Calculated properties

formula  symmetry  functional  energy per atom referenced to the C2/c structure [meV/atom]
SrO2  Immm  BEEF-vdW  12.26